NbNi2ScSn2 (space group R3m, no. 160) | DFT-r2SCAN (remark: without LO-TO splitting) | maximum zone-center phonon frequency (no LO-TO splitting): 262 cm⁻¹
O5Pd2Y2 (space group P42/m, no. 84), temp. 300 K | DFT-r2SCAN | upper cut-off frequency enclosing 50% of the integrated spectral thermal conductivity κ(ω) for 100 nm grains: 77 cm⁻¹ | upper cut-off frequency enclosing 90% of the integrated spectral thermal conductivity κ(ω) for 100 nm grains: 227 cm⁻¹